Calculated properties

- orthorhombic Nb5Ir7 [No. 25]: r²SCAN density of states within about 0.4 eV of the Fermi level 0.773 states/eV per atom
- hcp elemental silver, Nb_Ag center, 6.25% Nb-doped: LDA density of states within about 0.4 eV of the Fermi level 0.421 states/eV per atom
- tetragonal Sr2Zn3Ga4Si [No. 115], V_Zn^0 center (5-fold site), cell size N_atoms = 30: LDA density of states within about 0.4 eV of the Fermi level 0.362 states/eV per atom
- AgCu3Al3 [R3m], Sn substituting for Al (next to 3 Ag and 9 Al), 16.7% Sn: GGA-PBEsol density of states within about 0.4 eV of the Fermi level 0.322 states/eV per atom
- cubic Sr2ZrAlO6 [No. 225]: r²SCAN density of states within about 0.4 eV of the Fermi level 0.474 states/eV per atom
- tetragonal MnAl3 [No. 139]: GGA-PBEsol (remark: doubtful: the average over energy may be far from the value at the Fermi level itself, and can even change the other way) density of states within about 0.4 eV of the Fermi level 0.421 states/eV per atom, spin polarisation near the Fermi level -6.24 %
- orthorhombic CaCuSn [No. 62], Pb_Sn center, 1-in-8 replacement: LDA density of states within about 0.4 eV of the Fermi level 0.437 states/eV per atom
- tetragonal Ti2MoRh9 [No. 123]: GGA-PBEsol density of states within about 0.4 eV of the Fermi level 0.712 states/eV per atom
- cubic YZrZn2 [No. 225], La_Y center, 1-in-8 replacement: r²SCAN+SOC density of states within about 0.4 eV of the Fermi level 0.851 states/eV per atom
- tetragonal Ta2Mo3 [No. 139], substitutional vanadium impurity at the Mo site (14-fold site), 1-in-15 replacement: r²SCAN density of states within about 0.4 eV of the Fermi level 0.622 states/eV per atom
- face-centered cubic nickel, Pb_Ni center, 1-in-27 replacement: HSE06 (remark: doubtful: the cells may be in different spin or electronic states, so their differences needn't come from the stated change) density of states within about 0.4 eV of the Fermi level 0.411 states/eV per atom, spin polarisation near the Fermi level -56.67 %, net spin moment of the cell 19.69 μB, largest spin moment on one atom 0.940 μB
- tetragonal TiPt5P [No. 123], S_P center, 1-in-4 replacement: LDA density of states within about 0.4 eV of the Fermi level 0.657 states/eV per atom
- tetragonal Nb4Ir5 [No. 139]: TM density of states within about 0.4 eV of the Fermi level 0.721 states/eV per atom
- rhombohedral vanadium(III) oxide [No. 148]: HSE06 (remark: doubtful: it relaxed to a cell whose proportions differ from the given one's by over 8%) density of states within about 0.4 eV of the Fermi level 0.000 states/eV per atom, largest spin moment on one atom 1.741 μB; vs expt.: V2O3 (monoclinic, C2/c): ordered moment = 1.2 μB (for V, antiferromagnetic phase)
- orthorhombic BaSi6 [No. 63]: HSE06 density of states within about 0.4 eV of the Fermi level 0.258 states/eV per atom
- CaPd6In6 [Immm]: LDA density of states within about 0.4 eV of the Fermi level 0.508 states/eV per atom
- monoclinic Ba3Ca [No. 12], Sr_Ca center, 1-in-8 replacement: GGA-PBEsol density of states within about 0.4 eV of the Fermi level 1.747 states/eV per atom
- θ-TaN [P-6m2], H substituting for N, 5.56% H: rev-vdW-DF2 density of states within about 0.4 eV of the Fermi level 0.220 states/eV per atom
- Hf2Ta3Mo3C8 [P1], neutral Mo vacancy (site 1 of 3), 32-atom cell: r²SCAN (remark: doubtful: the cells may differ in a second way, such as a distortion that only some of them made, so their differences needn't come from the stated change) density of states within about 0.4 eV of the Fermi level 0.286 states/eV per atom
- Nb12Al13Co [Cm], close pair: r²SCAN+SOC density of states within about 0.4 eV of the Fermi level 0.556 states/eV per atom
- Co2NiPt2 [Amm2]: HSE06 density of states within about 0.4 eV of the Fermi level 0.389 states/eV per atom, spin polarisation near the Fermi level -41.27 %, largest spin moment on one atom 2.315 μB
- orthorhombic La4P3F [No. 65], Se_P center (site 2 of 2), 1-in-12 replacement: r²SCAN (remark: doubtful: the cells may differ in a second way, such as a distortion that only some of them made, so their differences needn't come from the stated change) density of states within about 0.4 eV of the Fermi level 0.434 states/eV per atom
- trigonal Pt2Al3 [No. 164], W_Al center (11-fold site), 1-in-27 replacement: r²SCAN+rVV10 density of states within about 0.4 eV of the Fermi level 0.216 states/eV per atom
- monoclinic Fe11CoNi4 [No. 12]: HSEsol density of states within about 0.4 eV of the Fermi level 0.311 states/eV per atom, spin polarisation near the Fermi level -31.94 %, largest spin moment on one atom 3.128 μB
- tetragonal Hf3Te2 [No. 139]: optB88-vdW density of states within about 0.4 eV of the Fermi level 0.634 states/eV per atom
- V2NbMoS8 [Imm2], Cd substituting for V, 1 in 4: HSE06+D3(BJ) (remark: doubtful: the cells may be in different spin or electronic states, so their differences needn't come from the stated change) density of states within about 0.4 eV of the Fermi level 0.209 states/eV per atom, spin polarisation near the Fermi level 8.67 %
- cubic yttrium hexaboride [No. 221], Se_B center, 1-in-24 replacement: r²SCAN density of states within about 0.4 eV of the Fermi level 0.138 states/eV per atom
- Sc6SnPbS [P3m1]: SCAN density of states within about 0.4 eV of the Fermi level 1.048 states/eV per atom
- Sc6PtSe2 [P-62m], neutral Sc vacancy (11-fold site), 27-atom cell: r²SCAN density of states within about 0.4 eV of the Fermi level 0.941 states/eV per atom
- YPd2Al3 [P6/mmm], neutral Pd vacancy, 54-atom cell: HSE06 density of states within about 0.4 eV of the Fermi level 0.348 states/eV per atom
- orthorhombic BaNb6AgO9 [No. 25], intermediate pair: GGA-PBEsol density of states within about 0.4 eV of the Fermi level 0.312 states/eV per atom, interaction energy of the pair (negative for attraction) -0.120 eV
- TiTa2VC3 [R3m], Si substituting for C (next to 3 Ta and 3 V), 1 in 12: r²SCAN (remark: doubtful: the average over energy may be far from the value at the Fermi level itself, and can even change the other way) density of states within about 0.4 eV of the Fermi level 0.519 states/eV per atom